First-principles data

diamond cubic Si (Fd-3m), interstitial Os, charge +1, spin 1/2, about D2d symmetry, nucleus: Si with 4 Si at 2.36 to 2.38 Å and 1 Os at 2.75 Å, 2.75 Å from the atom with the most spin, mean of 2 alike by hybrid DFT (HSE06) (remark: sensitive to the k-mesh; rough, as it's sensitive to the k-mesh; the isotropic part lacks core polarization) -> ²⁹Si Fermi contact term 5.31 MHz, anisotropic part b of the silicon-29 hyperfine interaction (where A∥ = a + 2b) -1.11 MHz